DFT results

Compound  System  Theory  Remark  log10[uptake rate on Ru(0001) / uptake rate on SiO₂] at 150 °C  log10[uptake rate on Ru(0001) / uptake rate on SiO₂] at 250 °C  log10[uptake rate on Ru(0001) / uptake rate on SiO₂] at 350 °C
bare Ru(0001) versus amorphous SiO2 with 4.1 OH per nm²  initial uptake of bis(1-dimethylamino-2-propoxo)copper with no inhibitor, precursor at 10 Pa  transition-state theory on optB88-vdW//r2SCAN+rVV10 (no better than guessing on published processes)  r2SCAN+rVV10 missed its lab check on sticking probabilities; first steps on ideal surfaces, not a film's selectivity; one patch of a glass that a learned potential made; the slab has a lower form; this approach missed its lab check on selectivity; uptake on Ru(0001) may be too high  0.0  0.0  0.0